First-principles data

r2SCAN+rVV10 gives ZnBe2Te3 (space group Cc) a calculated bandgap of 2.32 eV. r2SCAN+rVV10 predicts that Ga2Si2O7 (space group C2/c) has a modulus of rigidity of 72 GPa and an elastic modulus of 183 GPa. DFT-HSE06 gives BaGe3O4 (space group P-62c) a calculated smallest direct band-gap energy E_g,dir of 3.09 eV, a calculated band gap in the presence of spin-orbit coupling of 3.08 eV, a crystallographic density D_x of 5.11 g cm⁻³ and a formation energy with respect to competing phases of 137 meV atom⁻¹. DFT-r2SCAN gives a (11-23) slab of Ti3PtN (space group R-3c) a surface energy γ of 2.42 J/m². r2SCAN+rVV10 predicts that V2Se3 (space group C2/m) has a magnetic moment per atom of 0.00 μ_B/atom. AMSET without the carriers' screening of phonons (r2SCAN's bands fitted to HSE06's, with spin-orbit coupling) gives Cu2AlBSe4 (space group I-4) a relative contribution of polar optical phonons to hole scattering in the pure crystal at 600 K of 96 %, a ratio of the maximum p-type power factor along the best axis to the worst-axis power factor at the same carrier concentration (AMSET, 600 K) of 1.2, a doping-optimised p-type AMSET power factor along the most favourable axis at 600 K of 19.9 μW/(cm K²), a σ (p = 10¹⁹ cm⁻³, 600 K, AMSET) of 34 S/cm and a hole mobility at p = 10¹⁹ cm⁻³ and 600 K (AMSET) of 21 cm²/(V s). DFT-r2SCAN gives VAl2 (space group I4_1/amd) a volume per atom of 14.4 Å3/atom. r2SCAN with spin-orbit coupling gives Bi3W2SbO12 (space group P1) (temperature: 900, doping: 19) a conductivity effective mass m*_c for 10¹⁹ cm⁻³ n-type doping at 900 K of 1.26 m_e, a (S²σ)_max for electron doping (CRTA, τ = 10 fs, T = 900 K) of 20.7 μW/(cm K²), a peak thermoelectric power factor (PF) for electrons along the most favorable axis at 900 K with a constant relaxation time of 10 fs of 40.3 μW/(cm K²), a hole conductivity effective mass at 900 K and a carrier concentration of 10¹⁹ cm⁻³ of 8.22 m_e, a p-type power factor maximised over carrier concentration at 900 K for a 10 fs scattering time of 6.5 μW/(cm K²) and a best-axis power factor S²σ at optimal hole doping at 900 K for a relaxation time of 10 fs of 14.3 μW/(cm K²). DFT-HSE06 gives AgMgInSe3 (space group C222) a calculated bandgap of 1.46 eV. DFT-r2SCAN predicts that Na2Sr3Pt (space group Cmmm) has an E_f of -0.36 eV/atom. Experiment gives HfO2 (monoclinic, P21/c) a band gap of 5.7 eV. DD-RSH-CAM with spin-orbit coupling predicts that HfO2 (hafnia) (space group P-3m1) has a calculated bandgap of 7.99 eV. G0W0 from r2SCAN, with spin-orbit coupling where it matters, at 300 K gives Cd4ZnS5 (space group R3m) a hole DOS effective mass (G0W0) of 1.23 m_e. DFT-r2SCAN gives NiPd6Ga2 (space group Fmmm) an E_f of -0.42 eV/atom. r2SCAN+U gives ScTiVO4 (space group P4_1) a bulk modulus of 177 GPa. DFT-r2SCAN gives Hf2CS MAX phase (space group P63/mmc) a volume per atom of 14.8 Å3/atom. r2SCAN+DMFT at 600 K with no U on the anions, paramagnetic, at long wavelengths predicts that BaCr2O4 (space group Pmmn) has a static electronic refractive index (DFT+DMFT) of 2.186. r2SCAN+rVV10 gives Ag2ZnSiTe4 (space group I-4) a lattice thermal conductivity along the most conductive direction at 300 K (BTE, r2SCAN) of 1.15 W m⁻¹ K⁻¹. DFT-r2SCAN gives a (110) slab of BaPdGa (space group P2_13) a work function φ of 2.21 eV. DFT-HSE06 predicts that HgGa4As4S (space group R3m) has a calculated smallest direct band-gap energy E_g,dir of 1.03 eV, a calculated band gap in the presence of spin-orbit coupling of 0.92 eV, a crystallographic density D_x of 5.75 g cm⁻³ and a formation energy with respect to competing phases of 5 meV atom⁻¹. r2SCAN+rVV10 gives CuMg2InSe4 (space group Pmn2_1) a volume per atom of 25.2 Å3/atom. r2SCAN+rVV10 predicts that a (132) slab of MgHg2Se3 (space group Imm2) has a surface energy γ of 0.41 J/m². DFT-r2SCAN predicts that a (0001) slab of Ti10Ge3As3 (space group P-62m) has a surface energy γ of 1.63 J/m². DFT-r2SCAN gives Be2SnGeP4 (space group I-4) a crystallographic density D_x of 3.70 g cm⁻³, a formation energy with respect to competing phases of 15 meV atom⁻¹ and a cohesive energy E_c of 3.84 eV/atom. r2SCAN+U gives CaVO2 (space group I4_1/amd) a magnetic moment per atom of 0.00 μ_B/atom.